Computed values

| crystal | case | theory | remark | bulk in-plane stress parallel to the 5.39 Å cell axis at the film's strain (negative if compressive) [GPa] | in-plane stress perpendicular to the 5.39 Å cell edge in the bulk crystal at the same strain (tensile positive) [GPa] | magnitude of the in-plane shear stress along the 5.39 Å cell edge in the bulk crystal at the same strain [GPa] | surface stress component parallel to the 5.39 Å lattice vector (positive = tensile) [N/m] | tension-positive surface stress at right angles to the cell's 5.39 Å side [N/m] | surface shear stress magnitude along the 5.39 Å cell vector [N/m] |
|---|---|---|---|---|---|---|---|---|---|
| vacuum-separated ZrO$_{2}$ ($\bar{1}$01) slab containing 8 cation layers and constructed from the monoclinic structure (space group P21/c) | under +3% biaxial strain, clean surfaces | r²SCAN+rVV10 | not checked against measurements | 11.36 | 9.85 | 0.02 | -4.63 | 0.91 | 0.02 |